W3P (I-42m): calculated and measured properties

Lattice constant a
- calculated, r2SCAN meta-GGA: 9.823 Å
- calculated, DFT (PBEsol): 9.783 Å
- lab: 9.858 Å (α-V3S type)

Lattice constant c
- calculated, r2SCAN meta-GGA: 4.822 Å
- calculated, DFT (PBEsol): 4.816 Å
- lab: 4.8 Å (α-V3S type)